Calculated properties

We ran HSE06 on the (1 0 0) surface of Ag2GeS2Te (space group Imm2) (film thickness 6.2 Å) and found that its valence band maximum below the vacuum level is 5.80 eV.
We ran WC on the (1 0 1) surface of ordered Mg0.2Zn0.8Pt (space group P4/mmm) (film thickness 8.5 Å) (remark: doubtful: it includes the strain energy of another functional's geometry) and found that its surface energy γ is 2.18 J/m2.
We ran PBEsol on BiAsTe3 (space group P21/m) and found that its volume per atom is 31.9 Å^3/atom.
When BeZnTeS (space group Cm) is calculated with PBEsol, the static ε_r is 9.8.
We ran LDA on TiMo6 (space group Fmmm) and found that its electronic density of states near the Fermi level (within about 0.2 eV) is 0.706 states/eV per atom.
When the (101) surface of WRu3Si2 (space group P4/mmm) (11.0 Å film) is calculated with PBEsol, the electronic density of states near the Fermi level (within about 0.2 eV) is 0.597 states/eV per atom.
When a Cl substitutional on S (Cl_S) in Mg2CuInS4 (space group I-42m) (1 in every 16 substituted) is calculated with MACE-MPA-0 (machine-learned potential), the substitution energy E_sub is 0.06 eV.
We ran HSE06 on the (010) surface of Ag5Cu (space group Amm2) (4.2 Å film) and found that its electronic density of states near the Fermi level (within about 0.2 eV) is 0.238 states/eV per atom.
We ran PET-OMat-S+D3(BJ) (machine-learned potential) on a N substitutional on Se (N_Se) (next to 2 Pd and 1 Sn) in PdSnSe4 (space group C2/m) (1 in every 24 substituted) and found that its substitution energy E_sub is 3.16 eV.
When a Si substitutional on Ge (Si_Ge) (site 2 of 7) in Sn5Ge7 (space group Cm) (7.14% Si substitution) is calculated with HSEsol, the electronic density of states near the Fermi level (within about 0.4 eV) is 0.038 states/eV per atom.
We ran r²SCAN on the (110) surface of Nb2Rh2InSb (space group I-42d) (6.5 Å film) and found that its electron work function is 4.20 eV.
We ran HSE06 on a (110)-oriented film of NiFe (~10 Å thick ({110} of the parent cubic lattice), outermost Fe replaced by Co) and found that its electron work function is 4.07 eV.
We ran r²SCAN on the (10-10) surface of Ba3FeSb2O6 (space group P-3m1) (15.0 Å film) (remark: not the ground state) and found that its total magnetic moment per atom is 0.35 Bohr magnetons per atom.
We ran PBEsol on CsRb2Ag3P2 (space group R-3m) and found that its volume per atom is 28.3 Å^3/atom.
When the (110) surface of β-cristobalite-type GeO2 (space group I-42d) (7.2 Å film) is calculated with r²SCAN, the surface energy γ is 1.61 J/m2.
When a neutral Ru antisite on the In site (Ru_In) in RuIn2BiO8 (space group Cmmm) (calculated in a cell of 24 atoms) is calculated with r2SCAN+D3(BJ), the electronic density of states near the Fermi level (within about 0.4 eV) is 0.194 states/eV per atom and the spin polarization ratio near the Fermi energy is -21.33 %.
When Ti2MoN3 (space group P4/mmm) is calculated with r²SCAN, the volume per atom is 11.6 Å^3/atom.
When a Ge substitutional on Zn (Ge_Zn) in stannite Cu2ZnSnS4 (1 in every 4 substituted) is calculated with r²SCAN, the computed electronic gap between occupied and empty levels is 0.102 eV.
When a Ba substitutional on Rb (Ba_Rb) in RbF2 (space group I4/mmm) (1 in every 8 substituted) is calculated with r2SCAN+D3(BJ)+SOC, the electronic density of states near the Fermi level (within about 0.4 eV) is 0.839 states/eV per atom.
When Sc4GeAsTe2 (space group P2/m) is calculated with r²SCAN, the a is 6.932 Å, the lattice constant b is 4.000 Å and the c-axis lattice parameter is 7.061 Å.
We ran LAK on a neutral Sb antisite on the P site (Sb_P) in Al3PAsSb (space group C2221) (relative to the pure elements, supercell of 24 atoms) (remark: doubtful: it includes the strain energy of another functional's geometry) and found that its defect formation energy is 1.61 eV.
We ran r2SCAN+SOC on a Ge substitutional on As (Ge_As) in B8 AlAs (1 in every 36 substituted) (remark: doubtful: it includes the strain energy of another functional's geometry) and found that its substitution energy E_sub is 1.33 eV.
When a neutral missing Al atom (v_Al) (site 5 of 5) in ordered AlAs0.4Sb0.6 (space group R3m) (calculated in a cell of 40 atoms) is calculated with r2SCAN+D3(BJ)-ATM, the largest local magnetic moment (spin contribution) is 0.370 Bohr magnetons.
When the (1 0 0) surface of Sn2Te5 (space group C2/m) (film thickness 17.5 Å) is calculated with HISS, the computed bandgap is 1.40 eV.
When Ca2CuSb (space group I4/mmm) is calculated with LDA, the volume per atom is 23.5 Å^3/atom.
When a neutral missing Zn atom (v_Zn) (site 2 of 2) in MgTiRh4Zn2 (space group P4/mmm) (calculated in a cell of 32 atoms) is calculated with r2SCAN+SOC, the electronic density of states near the Fermi level (within about 0.4 eV) is 0.464 states/eV per atom.
We ran r2SCAN+D3(BJ)-ATM on the (0 1 0) surface of K2SrCd2O4 (space group C2/m) (film thickness 3.7 Å) and found that its valence band maximum below the vacuum level is 3.32 eV.
We ran r2SCAN+rVV10 on the (110) surface of Pt4NiAu (space group P4/mmm) (7.8 Å film) and found that its electronic density of states near the Fermi level (within about 0.2 eV) is 0.983 states/eV per atom, its spin polarization ratio near the Fermi energy is -29.59 % and its largest local magnetic moment (spin contribution) is 1.158 Bohr magnetons.
When the (11-20) surface of Rh3NiGa2 (space group P-3m1) (film thickness 4.2 Å) is calculated with PBEsol, the surface energy γ is 1.98 J/m2.
When a Mg substitutional on Bi (Mg_Bi) (12-fold site) in In5Sn2Bi5 (space group C2/m) (1 in every 15 substituted) is calculated with WC, the electronic density of states near the Fermi level (within about 0.4 eV) is 0.497 states/eV per atom.
When ScMnS2 (space group P4/mmm) is calculated with r2SCAN+rVV10, the total magnetic moment per atom is 1.10 Bohr magnetons per atom.
We ran r²SCAN on In2Al3GaAs4Sb2 (space group P1) and found that its electron effective mass is 0.08 m₀.